Computed values

Crystal	Symmetry	Case	Method	Valence band maximum below the vacuum level [eV]
Fr2TaOCl5	I4mm	(100) surface, 7.1 Å film	DFT (r2SCAN)	6.98
Ga5P2AsSb2	Imm2, No. 44	(010) facet, film 8.1 angstroms in thickness	WC	4.59
SnHgS2	P-3m1, No. 164	(11-20) facet, film 9.1 angstroms in thickness	hybrid DFT (HSE06)	5.50
Rb2NaRhCl6	P-3m1, No. 164	(11-20) facet, film 10.4 angstroms in thickness	MS2	6.12